DFT results

At the r2SCAN+rVV10 level, a surface Si atom (bonded to 3 N, and to Mo of the adsorbate; 0.1 Å below the adsorbate-free surface's top heavy atom) beside reacted Mo(CO)6 (split into C5MoO5 (on N and Si) and CO (on N and Si)) on bare β-Si3N4(0001) (coverage 0.67 per nm²) (remark: the surface is metastable, as it has a lower form; other products may be lower) shows a shortest Si-N bond distance of 1.76 Å, a max. Si-N bond distance of 1.83 Å and a surface–adsorbate Si–Mo bond length of 2.51 Å.